At the transition-state theory on optB88-vdW//r2SCAN+rVV10 level, the reaction [C6H5S]* + MoCl5 → Cl* + [C6H5S]MoCl4 at a full inhibitor layer of benzenethiol (bound by PhSH + OH* → C6H5S* + H2O; 2.7 per nm²), less one molecule per cell, on amorphous Al2O3 surface bearing 7.2 OH groups per nm² (10 Pa gas pressure, 1.11 nm² cell) (remark: not checked against measurements; an unconfirmed saddle; one patch of a glass that a learned potential made; the slab has a lower form; with estimated vibrations) shows an activation energy of the reaction from the adsorbed state, from the local Arrhenius slope at 400 °C of 0.68 eV, a log10 of the first-order rate constant for reaction of the adsorbed species, in s⁻¹, at 400 °C of 8.1, a log10(k_rev/s⁻¹) at 400 °C of 9.4 and a log10 of the reactive sticking coefficient at 400 °C of 0.0.

At the r²SCAN level, the 11 non-hydroxyl O atoms (those within 4 Å of the defect) at interstitial H (charge +1; as a hydroxyl; nearest metals Ga at 2.4 Å, Zn at 2.7 Å, In at 2.7 Å, Ga at 2.8 Å and In at 3.0 Å) in a-InGaZnO (In:Ga:Zn = 1:2:1) (remark: not checked against measurements; a learned potential made the glass; without the cell's charged background, about 0.2 eV higher per unit of positive charge) shows a mean initial-state O 1s core-level shift (CLS) in binding energy vs. the same atoms without the defect of 0.15 eV.

At the ωB97M-V/SMD//B3LYP-D4 with 12 explicit outer waters level, the aqueous equilibrium [CeF4(H2O)4]⁻ + F⁻ ⇌ [CeF5(H2O)]²⁻ + 3 H2O (remark: this method missed its lab check; the method's mean absolute error on like measurements is 1.8 log units) shows a log₁₀ K_bind (25 °C) of -2.8 and a ΔrG° at 25 °C of 15.9 kJ/mol.

According to rev-vdW-DF2, Hf(NMe2)4/Ni(111) (molecular adsorbate, areal density 1.20 nm⁻²) has a shortest adsorbate–surface Hf–Ni distance of 2.76 Å.